First-principles data

We ran GGA-PBEsol on a (110)-oriented film of Ba₂AuSb (barium gold antimonide) (film thickness ~12 Å, plane indexed on the ordered lattice) and found that its lattice parameter a is 5.732 Å, its cell parameter along the b axis is 8.107 Å, its average nearest-neighbour interatomic distance is 3.351 Å and its thickness between the outermost atoms is 8.585 Å.

We ran GGA-PBEsol on NaCl-type tin monoselenide and found that its lattice parameter a is 5.945 Å, its ρ is 6.248 g/cc, its average nearest-neighbour interatomic distance is 2.973 Å and its separation of the closest pair of atoms is 2.973 Å. In the lab, it shows a = 6.02 Å (halite, 298 K). In the lab, SnSe (orthorhombic, Pnma) shows a density of 6.18 g/cm³.

We ran r2SCAN+D3(BJ) on Bi on the Mo site (Bi_Mo) (site 1 of 2) in TaWMo₂Se₈ (tantalum tungsten molybdenum selenide) (#8) (1 in every 4 substituted) and found that its lattice parameter a is 26.17 Å, its cell parameter along the b axis is 3.446 Å, its unit-cell edge length c is 5.988 Å, its average nearest-neighbor distance at the 6-coordinate dopant site is 2.757 Å and its ΔV/V (per-atom volumes) is 5.210 %.

When intermetallic TiNb₁₂Al₃ (#47) is calculated with r2SCAN meta-GGA, the lattice parameter a is 5.191 Å, the cell parameter along the b axis is 5.212 Å and the unit-cell edge length c is 10.37 Å.

We ran r2SCAN meta-GGA on Ti2Si2MoC5 (R3m) and found that its lattice parameter a is 3.180 Å and its unit-cell edge length c is 40.88 Å.

We ran r2SCAN+rVV10 on Pd₂Te₂SeS (#4) and found that its lattice parameter a is 5.891 Å, its cell parameter along the b axis is 8.294 Å and its unit-cell edge length c is 5.994 Å.

When intermetallic BaGa (#139) is calculated with r2SCAN meta-GGA, the lattice parameter a is 7.469 Å, the unit-cell edge length c is 9.215 Å, the ρ is 5.351 g/cc, the average nearest-neighbour interatomic distance is 3.054 Å and the separation of the closest pair of atoms is 2.637 Å.

When Pt₂Zn₄AlSi (platinum zinc aluminum silicide) (#187) is calculated with r2SCAN meta-GGA, the lattice parameter a is 4.186 Å, the unit-cell edge length c is 8.028 Å, the ρ is 9.635 g/cc, the average nearest-neighbour interatomic distance is 2.524 Å and the separation of the closest pair of atoms is 2.417 Å.